{"compound": "InAlSb2", "space_group": "Pmm2", "method": "DFT (PBEsol)", "atomic volume [Å3/atom]": 31.8}
{"compound": "Cd4HgS4Se", "space_group": "R3m", "method": "hybrid DFT (HSE06)", "lowest optical phonon frequency at Γ (imaginary shown as negative) [1/cm]": 23.84}
{"compound": "SrFe2O6", "space_group": "P-31m", "method": "OFR2", "remark": "not the ground state; doubtful", "CBM effective mass [m_e]": 1.50}
{"compound": "Be5Sc", "space_group": "P6/mmm", "method": "DFT (PBEsol)", "intrinsic resistivity at 300 K [μΩ·cm]": 11.3}